A surface Ti atom (bonded to 6 Si, and to 5 C of the adsorbate; 0.5 Å above the adsorbate-free surface's top heavy atom) beside intact adsorbed Pt(MeCp)Me3 on bare C54-TiSi2(001) (coverage 0.64 per nm²) was studied in r2SCAN ΔSCF on r2SCAN+rVV10 geometries (remark: its lab check passed, but had no case like this; the thin slab distorts; the surface is metastable, as it has a lower form; partly dissociated, with a bond stretched by over 18%; at best metastable, as a reacted form is lower), where its Ti 2p3/2 relative binding energy (substrate line set to zero) equals 0.89 eV, its Ti 2p3/2 initial-state shift vs. the substrate line equals 1.35 eV and its screening component of the substrate-referenced titanium 2p3/2 binding-energy shift equals -0.46 eV.